Crystal, Case, Method, Remark, Result
dangling bond on an As atom back-bonded to two Ga atoms close to the As-terminated GaAs(001)/Al2O3 interface, "depth 0.7 Å in the GaAs, upper As-terminated (001) face against Al2O3, interface 1", r²SCAN, one site in one model; the same calculation in HSE06 failed its lab check on Si and SiC, U_eff = E(q+1) + E(q−1) − 2E(q) at q = 0 -0.27 eV
regular Hf atom (as a self-trapping site) near the interface of amorphous HfO2 on amorphous SiO2, "at a depth of 1.7 Å in amorphous HfO2 from interface 1, 6-fold coordinated by O", TASK, one site in one model; the same calculation in HSE06 missed its lab check, U_eff = E(q+1) + E(q−1) − 2E(q) at q = -1 0.22 eV
single N-for-O substitution in an amorphous oxide with cation composition In:Ga:Zn = 5:1:3, "O site, original bond lengths Ga–O 1.92 Å, Zn–O 2.14 Å, In–O 2.26 and 2.28 Å", r²SCAN, "a learned potential made the glass; not checked against measurements, and a related check on crystals missed; a single hole may be bound too weakly; one site in one model", effective electron–electron correlation energy U -0.42 eV
interstitial oxygen in amorphous InGaZnO4 quenched at 270 K/ps, "site that forms a peroxide in charge state 0, with one O bonded to Zn at 1.94 and 1.98 Å and the other to Zn at 1.93 Å and In at 2.15 Å", DD-PBE0, "a learned potential made the glass; not checked against measurements, and a related check on crystals missed; a single hole may be bound too weakly; one site in one model", effective electron–electron correlation energy U -0.06 eV
self-trapped holes (a peroxide at charge +2) in amorphous In-Ga oxide (In:Ga = 1:2), "on atoms within a few Å of an O site at the top of the valence band, originally bonded to Ga at 1.95 Å, In at 2.14 Å, In at 2.23 Å", HSE06 (relaxed in HSE06), "a learned potential made the glass; not checked against measurements, and a related check on crystals missed; one site in one model", effective electron–electron correlation energy U -0.50 eV
single N-for-O substitution in an amorphous oxide with cation composition In:Ga:Zn = 3:2:1, O site originally coordinated by two Ga at 1.88 and 1.89 Å and two In at 2.25 and 2.29 Å, HSE06 (relaxed in HSE06), "a learned potential made the glass; not checked against measurements, and a related check on crystals missed; one site in one model", effective electron–electron correlation energy U -0.39 eV
O-site N dopant in a-In2O3, "O site originally coordinated by four In atoms at 2.12, 2.15, 2.17 and 2.47 Å", HSE06 (relaxed in HSE06), "a learned potential made the glass; not checked against measurements, and a related check on crystals missed; one site in one model; includes a lasting rearrangement of the glass", effective electron–electron correlation energy U -0.64 eV
N_O defect in a-In-Zn-O (In/Zn = 5/1), "in place of an O atom that had three In nearest neighbors at 2.06, 2.13 and 2.24 Å", DD-PBE0, "a learned potential made the glass; not checked against measurements, and a related check on crystals missed; a single hole may be bound too weakly; one site in one model; includes a lasting rearrangement of the glass", effective electron–electron correlation energy U -0.07 eV
single N-for-O substitution in an amorphous oxide with cation composition In:Ga:Zn = 5:1:6, O site originally coordinated by two Zn at 2.02 and 2.03 Å and two In at 2.17 and 2.19 Å, DD-PBE0, "a learned potential made the glass; not checked against measurements, and a related check on crystals missed; a single hole may be bound too weakly; one site in one model", effective electron–electron correlation energy U 0.02 eV
"O_i defect in amorphous In-Ga-Zn oxide, cation ratio In:Ga:Zn = 3:1:2", "site forming a peroxide in charge state 0, one O bonded to Ga (1.89 Å) and In (2.25 Å), the other to two In (2.29 and 2.31 Å)", r²SCAN, "a learned potential made the glass; not checked against measurements, and a related check on crystals missed; a single hole may be bound too weakly; one site in one model; a lower form of another sort isn't counted; the holes would rather be in the valence band", effective electron–electron correlation energy U -1.48 eV
holes self-trapped as a peroxide in the +2 charge state in amorphous indium gallium oxide (In:Ga atomic ratio 1:1), "within a few Å of a VBM O site, initial bond lengths: O–Ga 1.88 Å, O–In 2.06 and 2.08 Å", HSE, "a learned potential made the glass; not checked against measurements, and a related check on crystals missed; a single hole may be bound too weakly; one site in one model", effective electron–electron correlation energy U -0.08 eV
"O_i defect in amorphous In-Ga-Zn oxide, cation ratio In:Ga:Zn = 1:4:1", "site that forms a peroxide in charge state 0, with one O bonded to Ga at 1.90 Å and Zn at 2.00 Å and the other to Ga at 2.00 and 2.18 Å", HSE, "a learned potential made the glass; not checked against measurements, and a related check on crystals missed; a single hole may be bound too weakly; one site in one model", effective electron–electron correlation energy U 0.09 eV
N_O defect in a-In-Ga-O (In/Ga = 2/1), "per-site values, averaged", HISS, "a learned potential made the glass; not checked against measurements, and a related check on crystals missed; a single hole may be bound too weakly", effective electron–electron correlation energy U 0.22 eV
amorphous Ga-Zn-O (Ga:Zn = 1:5) containing one interstitial O2 molecule, "at a site beside a void where it rests at charge 0 as a triplet O2 molecule, with O bonded to Zn at 2.44 Å, and O bonded to Zn at 2.40 Å", HSE, "a learned potential made the glass; not checked against measurements, and a related check on crystals missed; one site in one model", effective electron–electron correlation energy U 0.12 eV
C vacancy near the interface of SiO2 on 4H-SiC(1-100), "site coordinated to 4 Si in the 4H-SiC layer, at a distance of 5.6 Å from interface 1", HSE, one site in one model; this method missed its lab check, U_eff = E(q+1) + E(q−1) − 2E(q) at q = +1 0.19 eV; U_eff = E(q+1) + E(q−1) − 2E(q) at q = 0 0.98 eV
"O_i defect in amorphous In-Ga-Zn oxide, cation ratio In:Ga:Zn = 2:1:2", "at a site where it rests at charge 0 as a peroxide ion, with O bonded to Zn at 1.99 Å, Zn at 2.05 Å, and O bonded to Ga at 2.10 Å, In at 2.24 Å, Zn at 2.25 Å", HSE06 (relaxed in HSE06), "a learned potential made the glass; not checked against measurements, and a related check on crystals missed; one site in one model", effective electron–electron correlation energy U -0.59 eV
N dangling bond with three Ga back bonds close to the interface of Al2SiO5 on (0001) GaN, "1.2 Å from the Al2SiO5/N-face GaN(000-1) interface (interface 2), on the GaN side", HISS, one site in one model; the same calculation in HSE06 failed its lab check on Si and SiC, U_eff = E(q+1) + E(q−1) − 2E(q) at q = 0 0.72 eV
H_i near the a-ZrO2/a-SiO2 interface, "1.3 Å from interface 1 in a-SiO2, bonded to 1 O for q = +1 and to 1 Si for q = -1", HSE, "one site in one model; the H stays a proton, with its electrons on the stack's own atoms; its depth differs with its charge; this method missed its lab check", U_eff = E(q+1) + E(q−1) − 2E(q) at q = 0 -2.97 eV
Si dangling bond (backed by three N) near the interface of SiO2 on Si3N4 (model 2), "d_int = 2.4 Å (in a-Si3N4, from interface #2)", TASK, one site in one model; the same calculation in HSE06 missed its lab check, U_eff = E(q+1) + E(q−1) − 2E(q) at q = 0 1.71 eV
H_i near the a-Al2O3/a-InGaZnO4 interface, "5.2 Å from interface 2 in a-Al2O3, bonded to 1 O for q = +1 and to 1 Al for q = -1", HISS, one site in one model; the same calculation in HSE06 missed its lab check, U_eff = E(q+1) + E(q−1) − 2E(q) at q = 0 -3.77 eV
O_i near the a-SiO2/a-InGaZnO4 interface, "d = 3.0 Å from interface 2 into a-InGaZnO4, first shell: 1 In / 1 O (charge +1), 3 In (charge -2)", HISS, one site in one model; includes a wider rearrangement of the stack; the same calculation in HSE06 missed its lab check, U_eff = E(q+1) + E(q−1) − 2E(q) at q = 0 1.69 eV
O vacancy near the interface of SiO2-on-Si(001) (structure model 2), "at a depth of 0.2 Å in amorphous SiO2 from interface 1, 2-fold coordinated by Si", HISS, one site in one model; not converged with the cell's size; the same calculation in HSE06 missed its lab check, U_eff = E(q+1) + E(q−1) − 2E(q) at q = +1 -1.71 eV
"O_i defect in amorphous In-Ga-Zn oxide, cation ratio In:Ga:Zn = 2:1:3", "site that forms a peroxide in charge state 0, with one O bonded to In at 2.09 and 2.19 Å and the other to In at 2.20 Å and Zn at 2.24 Å", HSE, "a learned potential made the glass; not checked against measurements, and a related check on crystals missed; a single hole may be bound too weakly; one site in one model", effective electron–electron correlation energy U -0.32 eV
threefold-coordinated Si atom bonded to two Si and one O near the interface in HfO2 on Si(001) with a nitrided SiO2 interlayer, "0.4 Å deep in Si, interface 1, top SiO2/Si(001) interface", HISS, one site in one model; the same calculation in HSE06 failed its lab check, U_eff = E(q+1) + E(q−1) − 2E(q) at q = 0 1.07 eV